| Compound | Case | Functional | Remark | Initial-state Ga 1s core-level binding energy shift relative to the Ga average in the defect-free film [eV] | Initial-state Ga 1s core-level binding energy shift relative to the same atom in the defect-free structure [eV] |
|---|---|---|---|---|---|
| amorphous In-Ga oxide (In:Ga = 1:5) | Ga atom (bonded to 4 O; 3.76 Å from the defect) at an O vacancy holding one H (charge -1; as H on metal; the missing O was bonded to 3 Ga; nearest metals Ga at 1.4 Å, Ga at 1.9 Å, Ga at 2.0 Å, Ga at 3.2 Å and Ga at 3.5 Å) | DFT (r2SCAN) | not checked against measurements; a learned potential made the glass; metals trap two of the electrons, and in HSE06 such forms are almost never as stable as charge +1; without the cell's charged background, about 0.2 eV higher per unit of positive charge; with the core hole its sign may differ | -0.15 | 0.10 |
| Ga-Zn-O in the amorphous phase (Ga:Zn at. ratio 5:1) | Ga atom (with a share of the trapped electrons; neighbours O at 1.85, 1.91 and 1.97 Å; nearest metal Ga at 2.40 Å; 1.56 Å from the defect) at an O vacancy with one H 2.2 Å away (charge -1; as H on metal; the missing O was bonded to 2 Ga and 1 Zn; the metals nearest to the vacant site are Ga at 1.4 Å, Ga at 1.6 Å, Zn at 2.4 Å, Ga at 2.7 Å and Zn at 3.1 Å) | DFT (r2SCAN) | not checked against measurements; a learned potential made the glass; metals trap two of the electrons; without the cell's charged background, about 0.2 eV higher per unit of positive charge; with the core hole its sign may differ | -0.14 | -0.01 |
| amorphous In-Ga-Zn oxide (In:Ga:Zn = 3:2:1) | Ga atom (with a share of the trapped electrons; neighbours O at 1.86, 1.88 and 1.95 Å; nearest metal Ga at 2.60 Å; 1.54 Å from the defect) at an O vacancy (charge 0; the missing O was bonded to 1 In and 2 Ga; nearest metals Ga at 1.5 Å, Ga at 1.7 Å, In at 2.7 Å, Ga at 3.3 Å and Zn at 3.6 Å) | DFT (r2SCAN) | not checked against measurements; a learned potential made the glass; with the core hole its sign may differ | -0.12 | 0.12 |
| amorphous multicomponent oxide with In, Ga and Zn cations in a mole ratio of 1:4:1 | Ga atom (bonded to 4 O; 3.29 Å from the defect) at interstitial H (charge -1; as H on metal; nearest metals Ga at 1.8 Å, In at 1.9 Å, Ga at 2.2 Å, Ga at 3.2 Å and Ga at 3.3 Å) | DFT (r2SCAN) | not checked against measurements; a learned potential made the glass; usually not the lowest form at this charge; includes a lasting rearrangement of the glass; without the cell's charged background, about 0.2 eV higher per unit of positive charge; with the core hole its sign may differ | 0.17 | 0.20 |
| amorphous multicomponent oxide with In, Ga and Zn cations in a mole ratio of 1:1:2 | Ga atom (bonded to 4 O; 2.93 Å from the defect) at an O vacancy holding one H (charge +1; as H on metal; the missing O was bonded to 2 Ga and 1 Zn; nearest metals Ga at 1.8 Å, Zn at 2.2 Å, Ga at 2.9 Å, Zn at 3.1 Å and Zn at 3.2 Å) | DFT (r2SCAN) | not checked against measurements; a learned potential made the glass; includes a lasting rearrangement of the glass; without the cell's charged background, about 0.2 eV higher per unit of positive charge; with the core hole its sign may differ | 0.67 | 0.30 |
| amorphous multicomponent oxide with In, Ga and Zn cations in a mole ratio of 1:3:6 | Ga atom (bonded to 5 O; 3.68 Å from the defect) at interstitial H (charge +1; as a hydroxyl; nearest metals Ga at 2.4 Å, Ga at 2.5 Å, Zn at 2.8 Å, In at 3.4 Å and Zn at 3.5 Å) | DFT (r2SCAN) | not checked against measurements; a learned potential made the glass; without the cell's charged background, about 0.2 eV higher per unit of positive charge; with the core hole its sign may differ | -0.05 | 0.07 |
| Ga-Zn-O in the amorphous phase (Ga:Zn at. ratio 1:5) | Ga atom (with a share of the trapped electrons; neighbours O at 1.88, 1.88 and 1.95 Å; nearest metal Ga at 2.50 Å; 1.79 Å from the defect) at an O vacancy with one H 2.3 Å away (charge -1; as H on metal; the missing O was bonded to 2 Ga and 1 Zn; the metals nearest to the vacant site are Ga at 1.6 Å, Ga at 1.8 Å, Zn at 2.5 Å, Zn at 2.9 Å and Zn at 3.3 Å) | DFT (r2SCAN) | not checked against measurements; a learned potential made the glass; metals trap two of the electrons, and in HSE06 such forms are almost never as stable as charge +1; without the cell's charged background, about 0.2 eV higher per unit of positive charge; with the core hole its sign may differ | 0.12 | -0.07 |
| In-Ga-O in the amorphous phase (In:Ga at. ratio 1:2) | Ga atom (bonded to 4 O; to 5 O without the defect; 2.45 Å from the defect) at an O vacancy (charge 0; the missing O was bonded to 3 Ga; nearest metals Ga at 1.5 Å, Ga at 1.5 Å, Ga at 2.4 Å, Ga at 3.0 Å and Ga at 3.0 Å) | DFT (r2SCAN) | not checked against measurements; a learned potential made the glass; with the core hole its sign may differ | -0.15 | 0.18 |